When the reaction Al(acac)Cl2* → AlCl2* + acac* on Al/Cu-terminated η2-CuAl(001) (axes b < c < a) (acac: acetylacetonate) is calculated with rev-vdW-DF2 (remark: the saddle has no imaginary mode on a rigid slab; the barrier may be too low, as DFT didn't follow the whole path), the aluminum-oxygen distance in the activated complex (bond being broken) is 2.85 Å, the net charge on the adsorbate at the saddle point (Bader partitioning) is -2.11 e and the ZPVE correction to the forward barrier height is -0.04 eV.